Computed values

When Sn2GeSiO8 (Cmmm) (+1.5% strain applied along the [010] axis) is calculated with PBEsol, the maximum distance from Sn to its first-shell neighbors is 2.114 Å and the mean strain normal to the load axis is -0.116 %.